Computed values

r2SCAN meta-GGA predicts that cubic ordered Mg0.125Zn0.875Se (F-43m, No. 216) has a density of 4.99 g/cm³, an energy above competing phases of 9 meV/atom and a cohesive energy of 2.93 eV/atom.